Calculated properties

| compound | space group | method | remark | min. NN distance for Ag [angstrom] |
|---|---|---|---|---|
| AgCuO2 | C2/m | DFT (PBEsol) | doubtful | 2.106 |
| monoclinic AgBO2 | C2/c | r2SCAN+rVV10 | - | 2.179 |